First-principles data

The (110) surface of tetragonal TaMgN2 (No. 123) (10.9 Å thick film) was studied in DFT-r2SCAN, where its mean distance to the closest neighbouring atom equals 2.112 angstrom, its distance between the top and bottom atomic planes of the slab equals 8.855 angstrom and its shortest interatomic distance d_min equals 2.043 angstrom.
Ge on the Sb site (Ge_Sb) in trigonal Ga2AsSb (No. 156) (1/9 substitution) was studied in revTPSS (remark: doubtful: it includes the strain energy of another functional's geometry), where its ΔE_sub equals 0.30 eV.